First-principles data

Task: estimate the transition-state theory on rev-vdW-DF2//r2SCAN+rVV10 result for the reaction [C5H7O2]* + MoOF4 → F* + [C5H7O2]MoOF3 at a full inhibitor layer of acetylacetone (enol) (bound by Hacac + NH2* → C5H7O2* + NH3; 3.4 per nm²), less one molecule per cell, on amorphous Si3N4 with 4.3 NH2 and 4.3 NH per nm² (1.16 nm² cell, gas at 10 Pa) (remark: not checked against measurements; an unconfirmed saddle; its edge-sharing tetrahedra may be unusually reactive; one patch of a glass that a learned potential made; the slab has a lower form; with estimated vibrations).
Answer: log10 of the rate constant of the reaction from the adsorbed state in s⁻¹ (400 °C) -4.6

Q: What does transition-state theory on HSE06-D3(BJ)//r2SCAN+rVV10 give for the reaction Ru(PhEt)(Et-chd) → Ru(PhEt)* + Et-chd (Ru(PhEt)(Et-chd) = (1-ethyl-1,4-cyclohexadiene)(ethylbenzene)ruthenium) at a full inhibitor layer of acetic acid (bound by AcOH + OH* → C2H3O2* + H2O; 3.4 per nm²) on amorphous SiO2 with 4.1 OH per nm² (1.45 nm² cell, gas at 10 Pa) (remark: not checked against measurements; from a constrained structure, not a true saddle; one patch of a glass that a learned potential made; the constraint may raise the top; the slab has a lower form; the true top may be higher; with estimated vibrations)?
A: The log10 of the rate constant of the reaction from the adsorbed state in s⁻¹ (250 °C) is -16.0.

Q: What does transition-state theory on optB88-vdW//r2SCAN+rVV10 give for the reaction [C5H6O2]H* + Ru(EtCp)(NC4H4) → [C5H6O2]Ru(NC4H4)* + EtCpH (Ru(EtCp)(NC4H4) = (ethylcyclopentadienyl)(pyrrolyl)ruthenium) at a full inhibitor layer of acetylacetone (enol) (bound by Hacac → C5H7O2* + ½ H2; 2.5 per nm²) on bare Ru(0001) surface (1.57 nm² surface unit cell, gas-phase pressure of 10 Pa) (remark: not checked against measurements; from a constrained structure, not a true saddle; with estimated vibrations)?
A: The log10 of the rate constant of the reaction from the adsorbed state in s⁻¹ (250 °C) is -22.6.

Task: estimate the transition-state theory on optB88-vdW//r2SCAN+rVV10 result for the reaction Hf(NMe2)4 → Hf(NMe2)3* + NMe2* (Hf(NMe2)4 = tetrakis(dimethylamido)hafnium) at a full inhibitor layer of butylphosphonic acid (bound by BuPO3H2 → PC4H10O3* + ½ H2; 5.4 per nm²) on bare W(110) surface (1.48 nm² surface unit cell, gas-phase pressure of 10 Pa) (remark: not checked against measurements; a structure isn't fully relaxed; a surface atom is drawn up, over an unknown barrier; from a constrained structure, not a true saddle; its electronic state is in doubt; the inhibitors move aside, over an unknown barrier; with estimated vibrations).
Answer: log10 of the rate constant of the reaction from the adsorbed state in s⁻¹ (250 °C) -102.0